formula; theory; Ti-N distance (centre to ligand) [Å]; Ti-O distance (centre to ligand) [Å]; intrinsic atomic orbital charge on the central Ti [e]; Bader charge on the central Ti [e]
gaseous Ti(NMe2)3(OMe); PBE0-D3(BJ); 1.893; 1.806; 1.36; 2.16